## RuAl(110)/FE-Hf0.5Zr0.5O2(001) (Pca2_1)/RuAl(110) junction at zero bias (short circuit), 8 cation planes thick, ordered alloy, CsCl-type RuAl strained to fit the film, abrupt single-domain model, polarization counted from cubic fluorite, with 1/2 O removed and 1/2 F added for each outermost cation at its top interface, polarized away from the top interface, at the interface that the polarization points away from
r2SCAN+rVV10 results
remark: not checked against measurements
area-normalised count of contacts from film fluorine to electrode aluminum: 3.8 per nm²
length of the shortest contact between fluorine in the film and aluminum in the electrode: 1.81 Å
avg. contact length, film F to electrode Al: 1.85 Å
area-normalised count of contacts from film oxygen to electrode aluminum: 2.5 per nm²
length of the shortest contact between oxygen in the film and aluminum in the electrode: 1.83 Å
avg. contact length, film O to electrode Al: 1.84 Å

## Ni3Al (#221), L12, (111)[1-10] shear, remaining stress components relaxed to zero
DFT-r2SCAN results
remark: the same calculation in PBEsol missed its lab check
theoretical strength in shear τ_th (first local maximum of the Cauchy stress): 6.73 GPa

## (101)-oriented alpha-cristobalite SiO2 with 4.9 Q3 Si-OH surface sites per nm², band of the Si-O stretch of OH bonded to Si (mixed with the bend of OH bonded to Si; motion of the slab's own bonds; 7 modes per cell) at the reacting site before the step O-H* + Si(nPr)(OMe)3 → O-Si(OMe)3* + C3H8, computational cell 1.6 nm² in area
rev-vdW-DF2 results
remark: such values missed their lab check in r2SCAN+rVV10
harmonic band position averaged over modes with intensities as weights: 896 cm-1

## reaction Si3H8* → SiH3SiH2* + SiH3* on Si-terminated MnP-type RhSi(011) (axes b < a < c) precovered with 4.4 CH2CHCH2 per nm², slab area 1.58 × 10⁻¹⁴ cm² per cell
harmonic transition-state theory on rev-vdW-DF2 results
remark: this method missed its lab check on clean surfaces' barriers; no saddle, and the path may rise further
log10 k_fwd (s⁻¹) at 200 °C: -15.4
log10 k_fwd (s⁻¹) at 300 °C: -10.2
log10 k_fwd (s⁻¹) at 400 °C: -6.6
log10 of the reactive sticking probability at 300 °C, assuming no blocking by the layer: -23.3

## hydroxylated (-111) surface of monoclinic ZrO2 with 4.5 bridging OH groups per nm², band of the Hf-Cl stretch of Cl bonded to Hf (mixed with the antisymmetric Zr-O stretch of O bonded to Hf and two Zr; one mode per cell) at the reacting site after the step O-H* + HfCl4 → O-HfCl3* + HCl, computational cell 1.3 nm² in area
r2SCAN+rVV10 results
remark: such values missed their lab check in r2SCAN+rVV10; the product may have lower forms; less sure, as it couples to atoms that were held
band position (harmonic approximation): 345 cm-1
vibrational wavenumber in the harmonic approximation with hydrogen exchanged for deuterium: 342 cm-1

## amorphous Ga2O3, Ga atom (bonded to 4 O; 2.53 Å from the defect) at an O vacancy (charge +2; the missing O was bonded to 2 Ga; nearest metals Ga at 2.5 Å, Ga at 2.9 Å, Ga at 3.2 Å, Ga at 3.4 Å and Ga at 3.6 Å)
HSE06 on r2SCAN geometries results
remark: such values missed their lab check; a learned potential made the glass; includes a lasting rearrangement of the glass
⁷¹Ga quadrupolar coupling constant C_Q: 12.8 MHz

## reaction SiH3CH3* → CH3* + SiH3* on Si-terminated PtSi(011) (axes b < a < c) precovered with 3.8 CH3 per nm², slab area 1.58 × 10⁻¹⁴ cm² per cell
r2SCAN+rVV10//rev-vdW-DF2 results
remark: not checked against measurements
reaction energy E_rxn, non-interacting separate adsorbates: -1.52 eV

## rutile GeO2:Zr (P42/mnm) with Zr_Ge on 4.17% of Ge sites, 1.5×10²¹ cm⁻³, regularly spaced neutral dopants, constrained to the pristine r2SCAN cell, no SO coupling
LAK on r2SCAN geometries results
remark: not checked against measurements
average energy of the second-lowest Zr d state in the conduction band above the valence-band edge: 5.51 eV
lower band edge of the next-to-lowest Zr d level inside the conduction band, above E_V: 5.10 eV
top of the second-lowest Zr d-derived conduction-band level, measured from the valence band maximum: 5.76 eV
occupancy of the next-lowest Zr d level in the conduction band: 0.0 %
Zr weight of the second-lowest Zr d level in the CB: 63 %

## amorphous Ga-Zn-O with Ga:Zn = 1:5, O atom (bonded to 1 Ga and 3 Zn; 3.54 Å from the defect) at interstitial H (charge +1; as a hydroxyl; nearest metals Zn at 2.4 Å, Zn at 2.6 Å, Zn at 3.1 Å, Ga at 3.1 Å and Zn at 3.1 Å)
DFT-r2SCAN results
remark: such values missed their lab check; a learned potential made the glass
¹⁷O quadrupole coupling constant (C_Q): 1.82 MHz
quadrupole asymmetry parameter η: 0.87

## ZnO, interstitial H atom complexed with Ag replacing Zn, most stable geometry for each charge state
DFT-HSE06 results
remark: not checked against measurements
change in defect formation energy at -1.5% volumetric strain under hydrostatic deformation, charge state 0: 176 meV
change in defect formation energy at +1.5% volumetric strain under hydrostatic deformation, charge state 0: -173 meV
formation energy at -2% (001) biaxial strain relative to the unstrained crystal, q = 0: 200 meV
formation energy at +2% (001) biaxial strain relative to the unstrained crystal, q = 0: -275 meV
E_form(ε = -1%) − E_form(ε = 0), uniaxial σ ∥ [100], q = 0, lowest-energy orientation: 31 meV
E_form(ε = +1%) − E_form(ε = 0), uniaxial σ ∥ [100], q = 0, lowest-energy orientation: -38 meV

## amorphous In-Zn oxide (In:Zn = 1:2), In atom (bonded to 5 O at 2.09 to 2.26 Å), defect-free, quenched sample 7
DFT-r2SCAN results
remark: such values missed their lab check, which had only other elements; a learned potential made the glass
QCC C_Q for In-115: -94 MHz
quadrupole asymmetry parameter η: 0.29

## the reaction MoO2I2* + Al* → MoO2I* + AlI* on Mo(111)
harmonic transition-state theory on optB88-vdW//rev-vdW-DF2 results
remark: the same calculation in rev-vdW-DF2 missed its lab check on barriers; a bond is so stretched that an adsorbate may be little more than its pieces; the barrier may be far too high, as the path may not begin at the reactant's lowest pose
base-10 logarithm of the per-site forward rate constant in s⁻¹ at 200 °C and unit coverages: 1.5
base-10 logarithm of the per-site forward rate constant in s⁻¹ at 300 °C and unit coverages: 3.5
base-10 logarithm of the per-site forward rate constant in s⁻¹ at 400 °C and unit coverages: 4.8